DFT results

According to PBEsol on HSE06 geometries, a Fe-for-Al substitution (FeAl) in alpha-aluminum oxide (charge -2, spin 3/2, about C3 symmetry, nucleus: Al with 6 O at 1.83 to 1.99 Å, 3.38 Å from the atom with the most spin, mean of 3 alike) (remark: the isotropic part lacks core polarization) has a ²⁷Al Fermi contact coupling A_iso of 0.17 MHz and an axial part b of the aluminum-27 hyperfine interaction (A∥ = A_iso + 2b) of 0.54 MHz.